According to DD-PBE0 on HSE06 geometries, a complex of a N vacancy and a Sc dopant on an Al site (V_N–Sc_Al) in aluminium nitride (charge -1, spin 1, about Cs symmetry, nucleus: Al with 4 N at 1.86 to 1.90 Å, 5.3 Å from the atom with the most spin, mean of 2 alike) has a ²⁷Al nuclear quadrupole coupling constant (NQCC) of 2.25 MHz and a spin-up minus spin-down electron count in the atom's Voronoi cell of 0.010 electrons.